First-principles data

1. bilayer with ZrS$_{2}$ on top of WS$_{2}$: r2SCAN+rVV10 with HSE06 band edges (remark: this method failed a lab check: barrier for holes) hole barrier from the lower sheet into the upper 1.15 eV
2. bilayer with CaFI on top of BiITe: r2SCAN+rVV10 with HSE06 band edges (remark: this method failed a lab check: barrier for holes) hole barrier from the lower sheet into the upper 1.28 eV
3. bilayer with SrFI on top of phosphorene: r2SCAN+rVV10 with HSE06 band edges (remark: this method failed a lab check: barrier for holes) hole barrier from the lower sheet into the upper 1.83 eV
4. bilayer with PtTeSe on top of InSe: r2SCAN+rVV10 with HSE06 band edges (remark: this method failed a lab check: barrier for holes) hole barrier from the lower sheet into the upper -0.858 eV
5. bilayer with WSi$_{2}$N$_{4}$ on top of ZrNBr: r2SCAN+rVV10 with HSE06 band edges (remark: this method failed a lab check: barrier for holes) hole barrier from the lower sheet into the upper -1.34 eV
6. bilayer with LaOI on top of PtSe$_{2}$: r2SCAN+rVV10 with HSE06 band edges (remark: this method failed a lab check: barrier for holes) hole barrier from the lower sheet into the upper 1.18 eV
7. bilayer with ZrSeS on top of Mo$_{x}$W$_{1-x}$Se$_{2}$ (x = 0.5): r2SCAN+rVV10 with HSE06 band edges (remark: this method failed a lab check: barrier for holes) hole barrier from the lower sheet into the upper 0.754 eV
8. bilayer with Ca(OH)$_{2}$ on top of PtSSe: r2SCAN+rVV10 with HSE06 band edges (remark: this method failed a lab check: barrier for holes) hole barrier from the lower sheet into the upper 0.196 eV
9. bilayer with Ca(OH)$_{2}$ on top of HgI$_{2}$: r2SCAN+rVV10 with HSE06 band edges (remark: this method failed a lab check: barrier for holes) hole barrier from the lower sheet into the upper -0.341 eV
10. bilayer with AlOCl on top of CdPSe$_{3}$: r2SCAN+rVV10 with HSE06 band edges (remark: this method failed a lab check: barrier for holes) hole barrier from the lower sheet into the upper 2.69 eV
11. bilayer with Mo$_{x}$W$_{1-x}$Se$_{2}$ (x = 0.25) on top of PtSeS: r2SCAN+rVV10 with HSE06 band edges (remark: this method failed a lab check: barrier for holes) hole barrier from the lower sheet into the upper -1.27 eV
12. bilayer with Bi$_{2}$Te$_{2}$S on top of InSe: r2SCAN+rVV10 with HSE06 band edges (remark: this method failed a lab check: barrier for holes) hole barrier from the lower sheet into the upper -0.770 eV
13. bilayer with InSe on top of CdI$_{2}$: r2SCAN+rVV10 with HSE06 band edges (remark: this method failed a lab check: barrier for holes) hole barrier from the lower sheet into the upper -0.211 eV
14. CaFI on HfSSe: r2SCAN+rVV10 with HSE06 band edges (remark: this method failed a lab check: barrier for holes) hole barrier from the lower sheet into the upper 0.821 eV
15. bilayer with PtSTe on top of HfS$_{3}$: r2SCAN+rVV10 with HSE06 band edges (remark: this method failed a lab check: barrier for holes) hole barrier from the lower sheet into the upper -1.54 eV
16. bilayer with GaS on top of WSi$_{2}$N$_{4}$: r2SCAN+rVV10 with HSE06 band edges (remark: this method failed a lab check: barrier for holes) hole barrier from the lower sheet into the upper 1.13 eV
17. bilayer with WS$_{2}$ on top of MoSi$_{2}$N$_{4}$: r2SCAN+rVV10 with HSE06 band edges (remark: this method failed a lab check: barrier for holes) hole barrier from the lower sheet into the upper -0.136 eV
18. phosphorene on Cu2WS4: r2SCAN+rVV10 with HSE06 band edges (remark: this method failed a lab check: barrier for holes) hole barrier from the lower sheet into the upper -0.947 eV